- amorphous 2:1:2 indium-gallium-zinc oxide, O atom (bonded to 1 In and 2 Zn; 2.72 Å from the defect) at interstitial H (charge -1; as a hydroxyl; nearest metals Zn at 2.6 Å, Zn at 2.7 Å, In at 2.7 Å, Ga at 3.0 Å and Zn at 3.2 Å): HSE06 on r2SCAN geometries (remark: such values missed their lab check; a learned potential made the glass; it may ionize in a larger cell; metals trap two of the electrons, and in HSE06 such forms are almost never as stable as charge +1; includes a lasting rearrangement of the glass) ¹⁷O quadrupolar coupling constant C_Q 6.08 MHz
- gallium zinc oxide (amorphous, 1 Ga per 2 Zn), O atom (bonded to 1 Ga and 3 Zn at 1.82 to 2.19 Å), sample 4, generated by quenching, no defect introduced: LAK on r2SCAN geometries (remark: such values missed their lab check; a learned potential made the glass) ¹⁷O quadrupolar coupling constant C_Q -2.32 MHz
- indium gallium oxide (amorphous, 2 In per 1 Ga), O atom (bonded to 3 In and 1 Ga at 1.88 to 2.28 Å), sample 4, generated by quenching, no defect introduced: r2SCAN with semicore states (remark: such values missed their lab check; a learned potential made the glass) ¹⁷O quadrupolar coupling constant C_Q -2.75 MHz
- amorphous In-Ga-Zn oxide (In:Ga:Zn = 1:2:1), O atom (bonded to 1 In, 2 Ga and 1 Zn; 3.00 Å from the defect) at an O vacancy holding one H (charge -1; as H on metal; the missing O was bonded to 2 Ga and 1 Zn; nearest metals Ga at 1.4 Å, Ga at 2.1 Å, Zn at 2.6 Å, Ga at 2.9 Å and Ga at 3.1 Å): LAK on r2SCAN geometries (remark: such values missed their lab check; a learned potential made the glass; it may ionize in a larger cell; metals trap two of the electrons, and in HSE06 such forms are almost never as stable as charge +1) ¹⁷O quadrupolar coupling constant C_Q 2.15 MHz
- amorphous 2:1:3 indium-gallium-zinc oxide, O atom (bonded to 3 In and 1 Zn; 3.59 Å from the defect) at interstitial H (charge -1; as a hydroxyl; nearest metals Zn at 2.5 Å, In at 2.7 Å, Zn at 2.7 Å, Zn at 2.8 Å and In at 3.1 Å): r²SCAN (remark: such values missed their lab check; a learned potential made the glass; metals trap two of the electrons, and in HSE06 such forms are almost never as stable as charge +1; includes a lasting rearrangement of the glass) ¹⁷O quadrupolar coupling constant C_Q 2.26 MHz, quadrupole asymmetry parameter η 0.41
- indium gallium oxide (amorphous, 1 In per 2 Ga), O atom (bonded to 3 Ga; 3.00 Å from the defect) at an O vacancy holding two H (charge 0; as two H on metals; the missing O was bonded to 3 Ga; nearest metals Ga at 1.9 Å, Ga at 2.3 Å, Ga at 2.7 Å, Ga at 3.0 Å and Ga at 3.3 Å): HSE06 on r2SCAN geometries (remark: such values missed their lab check; a learned potential made the glass; includes a lasting rearrangement of the glass) ¹⁷O quadrupolar coupling constant C_Q 6.07 MHz
- indium gallium oxide (amorphous, 3 In per 1 Ga), O atom (bonded to 4 In at 2.10 to 2.36 Å), sample 7, generated by quenching, no defect introduced: r2SCAN with semicore states (remark: such values missed their lab check; a learned potential made the glass) ¹⁷O quadrupolar coupling constant C_Q -2.73 MHz
- amorphous 3:2:1 indium-gallium-zinc oxide, O atom (bonded to 4 In; 3.78 Å from the defect) at an O vacancy holding one H (charge -1; as H on metal; the missing O was bonded to 1 In, 1 Ga and 1 Zn; nearest metals In at 1.7 Å, Ga at 1.8 Å, Ga at 2.7 Å, Ga at 3.1 Å and In at 3.7 Å): r²SCAN (remark: such values missed their lab check; a learned potential made the glass; metals trap two of the electrons, and in HSE06 such forms are almost never as stable as charge +1; includes a lasting rearrangement of the glass; the sign means little, as η is near 1) ¹⁷O quadrupolar coupling constant C_Q 2.72 MHz, quadrupole asymmetry parameter η 1
- indium gallium oxide (amorphous, 1 In per 5 Ga), O atom (bonded to 2 In and 2 Ga; 3.31 Å from the defect) at an O vacancy (charge 0; the missing O was bonded to 1 In and 2 Ga; nearest metals Ga at 1.5 Å, In at 1.8 Å, Ga at 2.3 Å, Ga at 3.2 Å and Ga at 3.4 Å): HSE06 on r2SCAN geometries (remark: such values missed their lab check; a learned potential made the glass) ¹⁷O quadrupolar coupling constant C_Q 2.35 MHz
- amorphous Ga-Zn oxide (Ga:Zn = 1:1), O atom (neighbours Ga at 1.83 Å (which has 4 O), Ga at 1.84 Å (4 O), Ga at 1.93 Å (4 O); 3.35 Å from the defect) at an O vacancy holding one H (charge +1; as H on metal; the missing O was bonded to 1 Ga and 2 Zn; nearest metals Zn at 1.7 Å, Zn at 2.0 Å, Ga at 2.9 Å, Ga at 3.0 Å and Ga at 3.4 Å): LAK on r2SCAN geometries (remark: such values missed their lab check; a learned potential made the glass) ¹⁷O quadrupolar coupling constant C_Q 3.81 MHz, quadrupole asymmetry parameter η 0.16
- indium zinc oxide (amorphous, 2 In per 1 Zn), O atom (bonded to 1 In and 3 Zn at 1.92 to 2.10 Å), sample 3, generated by quenching, no defect introduced: LAK on r2SCAN geometries (remark: such values missed their lab check; a learned potential made the glass) ¹⁷O quadrupolar coupling constant C_Q 2.25 MHz
- amorphous 1:4:1 indium-gallium-zinc oxide, O atom (bonded to 1 In, 2 Ga and 1 Zn; 3.16 Å from the defect) at an O vacancy (charge 0; the missing O was bonded to 3 In and 1 Ga; nearest metals Ga at 1.6 Å, In at 1.8 Å, In at 2.6 Å, In at 2.7 Å and Ga at 3.2 Å): HSE06 on r2SCAN geometries (remark: such values missed their lab check; a learned potential made the glass) ¹⁷O quadrupolar coupling constant C_Q 3.72 MHz
- gallium zinc oxide (amorphous, 5 Ga per 1 Zn), O atom (bonded to 3 Ga; 3.12 Å from the defect) at interstitial H (charge +1; as a hydroxyl; nearest metals Ga at 2.3 Å, Ga at 2.4 Å, Ga at 2.5 Å, Ga at 2.6 Å and Ga at 3.4 Å): r²SCAN (remark: such values missed their lab check; a learned potential made the glass; includes a lasting rearrangement of the glass) ¹⁷O quadrupolar coupling constant C_Q 5.22 MHz, quadrupole asymmetry parameter η 0.32
- amorphous 1:3:6 indium-gallium-zinc oxide, O atom (bonded to 2 Ga and 1 Zn; 3.17 Å from the defect) at interstitial H (charge -1; as H on metal; nearest metals Zn at 1.7 Å, Ga at 1.9 Å, Ga at 2.8 Å, In at 2.8 Å and Zn at 2.9 Å): HSE06 on r2SCAN geometries (remark: such values missed their lab check; a learned potential made the glass; usually not the lowest form at this charge) ¹⁷O quadrupolar coupling constant C_Q 5.43 MHz
- amorphous 4:2:3 indium-gallium-zinc oxide, O atom (bonded to 4 Zn; 3.64 Å from the defect) at an O vacancy holding one H (charge -1; as H on metal; the missing O was bonded to 1 In, 1 Ga and 2 Zn; nearest metals Ga at 1.7 Å, Zn at 1.9 Å, Zn at 1.9 Å, In at 2.6 Å and Ga at 3.2 Å): r²SCAN (remark: such values missed their lab check; a learned potential made the glass; metals trap two of the electrons, and in HSE06 such forms are almost never as stable as charge +1) ¹⁷O quadrupolar coupling constant C_Q -1.30 MHz, quadrupole asymmetry parameter η 0.60
- amorphous Ga-Zn oxide (Ga:Zn = 1:5), O atom (neighbours Ga at 1.98 Å (which has 4 O), Zn at 1.99 Å (4 O), Zn at 2.01 Å (4 O), Zn at 2.01 Å (4 O); 2.51 Å from the defect) at interstitial H (charge -1; as H on metal; nearest metals Zn at 1.7 Å, Ga at 1.8 Å, Zn at 2.2 Å, Zn at 3.0 Å and Zn at 3.1 Å): HSE06 on r2SCAN geometries (remark: such values missed their lab check; a learned potential made the glass; usually not the lowest form at this charge) ¹⁷O quadrupolar coupling constant C_Q 3.41 MHz, quadrupole asymmetry parameter η 0.64